Calculated properties

formula	space group	theory	result
PrPdSb	P6_3/mmc	DFT-r2SCAN	ΔHf -1.20 eV atom⁻¹
InSbS3	Pnma	perturbation theory (r2SCAN)	electronic dielectric constant supplied to AMSET 8.4
RhSb2	P-1	r2SCAN+D4	ΔHf -0.32 eV atom⁻¹
karrooite (MgTi2O5)	Cmcm	Boltzmann equation in r2SCAN	off-diagonal share of the lattice thermal conductivity at 300 K from r2SCAN Boltzmann transport 7.14 %; anisotropy factor κ_lat(max)/κ_lat(min) at T = 300 K from the BTE with the r2SCAN meta-GGA 1.17; κ_lat along the lowest-conductivity axis (T = 300 K, BTE, r²SCAN) 9.31 W/(m K); r2SCAN Boltzmann-equation mean phonon linewidth relative to frequency at 300 K 2.89 %; direction-averaged lattice contribution to the thermal conductivity at 300 K from Boltzmann transport theory at the r2SCAN level 9.97 W/(m K); r2SCAN orientationally averaged lattice thermal conductivity κ_lat for 20 nm grains at 300 K 3.82 W/(m K)